InGaZnO4 (amorphous), In atom (with a share of the trapped electrons; neighbours O at 2.15, 2.29, 2.32 and 2.40 Å; nearest metal Zn at 2.73 Å; 2.06 Å from the defect) at an O vacancy (charge 0; the missing O was bonded to 2 In, 1 Ga and 1 Zn; nearest metals In at 2.1 Å, Zn at 2.2 Å, In at 2.3 Å, Ga at 2.4 Å and Zn at 3.3 Å) | LAK ΔSCF on r²SCAN geometries (remark: not checked against measurements; a learned potential made the glass) | In 3d chemical shift in binding energy, referenced to the average of all In sites in the defect-free film: -0.51 eV
In2O3 (amorphous), In atom (neighbours O at 2.08, 2.19, 2.21, 2.23 and 2.48 Å; H at 1.82 Å; nearest metal In at 3.29 Å; 1.82 Å from the defect) at interstitial H (charge -1; as H on metal; nearest metals In at 1.8 Å, In at 2.0 Å, In at 3.1 Å, In at 3.4 Å and In at 3.4 Å) | LAK ΔSCF on r²SCAN geometries (remark: not checked against measurements; a learned potential made the glass; usually not the lowest form at this charge; includes a lasting rearrangement of the glass; without the cell's charged background, about 0.2 eV higher per unit of positive charge) | In 3d chemical shift in binding energy, referenced to the average of all In sites in the defect-free film: -0.14 eV
amorphous InGaZnO_x (In/Ga/Zn molar ratio 2/1/1), metal with a share of the trapped electrons at interstitial H (charge -1; with two electrons trapped on metals) | LAK ΔSCF on r²SCAN geometries (remark: not checked against measurements; a learned potential made the glass; without the cell's charged background, about 0.2 eV higher per unit of positive charge; most sites may ionize in a larger cell; some sites aren't minima in HSE06; most sites include a lasting rearrangement of the glass; most sites are probably less stable than at charge +1) | In 3d BE shift vs. the defect-free film's In mean (average of 36 In sites): -0.37 eV | In 3d binding energy minus its mean value in the defect-free film (minimum over 36 In sites): -1.00 eV | In 3d chemical shift with respect to the average In 3d binding energy in the defect-free film, highest of 36 sites where that atom is indium: 0.22 eV | average In 3d chemical shift for indium bonded to 3 O (9 sites, relative to the mean indium binding energy in the defect-free film): -0.31 eV | average In 3d chemical shift for indium bonded to 4 O (20 sites, relative to the mean indium binding energy in the defect-free film): -0.36 eV | average In 3d chemical shift for indium bonded to 5 O (7 sites, relative to the mean indium binding energy in the defect-free film): -0.49 eV
amorphous In-Ga-O with In:Ga = 1:1, In atom (neighbours O at 2.10, 2.10, 2.11, 2.12 and 2.15 Å; nearest metal In at 3.12 Å), melt-quench model no. 2, without defects | HSE06 ΔSCF on r²SCAN geometries (remark: not checked against measurements; a learned potential made the glass) | In 3d chemical shift in binding energy, referenced to the average of all In sites in the defect-free film: 0.13 eV